Simulation summary

N diffusion along the Σ9 (221)[1-10] symmetric tilt grain boundary in fcc Cu by RPBE (remark: the same calculation in r2SCAN missed its lab check) -> energy barrier for interstitial nitrogen migration parallel to [1-10] 0.21 eV, energy barrier for interstitial nitrogen migration parallel to [11-4] 0.81 eV